DFT results

With HSE06 on r²SCAN geometries, we obtain for a Ga atom (bonded to 4 O; 3.71 Å from the defect) at interstitial H (charge -1; as a hydroxyl; nearest metals Zn at 2.3 Å, Ga at 2.4 Å, Ga at 2.5 Å, Ga at 2.7 Å and Ga at 2.8 Å) in amorphous Ga-Zn oxide (Ga:Zn = 2:1) (remark: such values missed their lab check; a learned potential made the glass; metals trap two of the electrons; includes a lasting rearrangement of the glass) a ⁷¹Ga quadrupole coupling C_Q (eQV_zz/h) of 22.8 MHz.

With LAK on r²SCAN geometries, we obtain for a Ga atom (bonded to 4 O; to 5 O without the defect; 2.02 Å from the defect) at an O vacancy (charge 0; the missing O was bonded to 3 Ga; nearest metals Ga at 1.4 Å, Ga at 1.6 Å, Ga at 2.0 Å, Ga at 2.8 Å and Zn at 3.1 Å) in amorphous Ga-Zn-O with Ga:Zn = 5:1 (remark: such values missed their lab check; a learned potential made the glass) a ⁷¹Ga quadrupole coupling C_Q (eQV_zz/h) of 15.8 MHz.